Calculated properties

At the r2SCAN+U level, triclinic NbTi₂O₅ (P1) (remark: the magnetic order is undecided) shows a site magnetic moment (max.) of 0.70 Bohr magnetons, a saturation magnetization of 0.13 T, a modulus of the electron spin polarization P(EF) of 75 % and an energy of the lowest non-ferromagnetic order relative to the ferromagnetic state of 0.0 meV per magnetic atom.
According to r²SCAN, monoclinic Ti₃YN₅ (C2/m) has a theoretical Eg of 0.0 eV.
At the optB86b-vdW level, cubic CF₄ (I4̄3m) shows a theoretical Eg of 9.1 eV.
At the GGA-PBEsol level, orthorhombic Pd₂FeGe₃ (Pnma) shows a formation enthalpy of -0.4 eV per atom.
According to r²SCAN, orthorhombic SnFe₃Mg₃Ge₂ (Pmmn) has a theoretical Eg of 0.0 eV.
According to r²SCAN, triclinic Ag₄Rh₂Sr₉ (P1̄) has an atomic volume of 33 Å³/atom.
At the r²SCAN level, rhombohedral Tc₂PbSrO₆ (R32) shows a theoretical Eg of 1.4 eV.
According to r2SCAN+rVV10, the perovskite TaLaON₂ (121) surface (Imma) has an ionisation energy of 4.9 eV.
At the HSE06 level, rhombohedral InFeO₃ (R32) shows a theoretical Eg of 3.7 eV.
According to a test of r2SCAN+U's magnetic order (no splitting calculated), cubic Cu₃CaGe₄O₁₂ (Im3̄) (remark: not an altermagnet) has a HSE06 mean altermagnetic band splitting of 0.000 eV.
According to r²SCAN, trigonal FeMgTe₂ (P3̄m1) has a site magnetic moment (max.) of 3.41 Bohr magnetons, a saturation magnetization of 0.00 T and an energy of the lowest non-ferromagnetic order relative to the ferromagnetic state of -32 meV per magnetic atom.
At the r2SCAN+U level, NiCr3O6 (C2/m) shows an atomic volume of 10 Å³/atom.
At the r2SCANh level, monoclinic CdCuO₂ (C2/m) shows a site magnetic moment (max.) of 0.68 Bohr magnetons, a saturation magnetization of 0.00 T and an energy of the lowest non-ferromagnetic order relative to the ferromagnetic state of -13 meV per magnetic atom.
According to r²SCAN, La7Be3B39 (R3) (remark: metallic, and in good metals electrons carry most of the heat) has an average sound velocity vm of 5.59 km/s, a maximum sound velocity over all directions of 10.00 km/s, a slowest speed of sound in any crystal direction of 4.25 km/s, a polycrystalline acoustic impedance of 38.8 MRayl and a Cahill minimum thermal conductivity κ_min at room temperature of 1.55 W/m·K.
According to PBEsol+DMFT at 600 K with a fixed double counting, paramagnetic, cubic Fe₂Nb (Fd3̄m) (double counting: fixed, bands: pbesol, kelvin: 600) has a band gap of the paramagnetic state from DMFT of 0.0 eV, a DMFT mass enhancement 1/Z of 2.04, a coefficient of the T-linear electronic heat capacity per formula unit in DMFT of 27.2 mJ/(mol K²), a DMFT long-time local moment along one axis in the paramagnetic state, maximum over sites of 0.84 Bohr magnetons and a largest instantaneous local magnetic moment along one axis from DMFT of 2.01 Bohr magnetons.
According to r2SCAN+U, TiWO4 (P2/m) has a formation enthalpy of -2.6 eV per atom.
According to r²SCAN, tetragonal V₂IrO₆ (P4₂/mnm) (wavelength: 633, thickness: 10) has a reflectivity R(λ = 633 nm) of 36 %, a quasi-static Q_LSPR (−ε1/ε2) at 633 nm of 0.00, a CIE L* of 62, a red–green coordinate a* of 0.00, a b* of 10 and a C*ab of 10.
According to r²SCAN, hexagonal K₃BN₂ (P6₃/mmc) (ISPIN = 1) has an atomic volume of 21 Å³/atom.
According to r²SCAN, tetragonal Ir₃Cr₂Ti (P4/mmm) has a formation enthalpy of -0.4 eV per atom.
According to r2SCAN+rVV10, monoclinic AlIn₂AsP₂ (P2) has a formation enthalpy of -0.5 eV per atom.
Experiment gives Sc2S3 (Fddd) a band gap of 2.8 eV. According to r2SCAN+rVV10, monoclinic Sc₂S₃ (P2₁/m) has a theoretical minimum vertical gap between the valence and conduction bands of 1.59 eV.
According to r²SCAN, monoclinic NbTiGdCaO₆ (Cc) has a bulk modulus B of 186 GPa.
According to r²SCAN, orthorhombic Pd₅CoGe₃ (Amm2) has a magnetic moment per atom of 0.1 μ_B/atom.
At the r²SCAN level, monoclinic InWCa₃As₅ (Cm) shows a formation enthalpy of -0.8 eV per atom.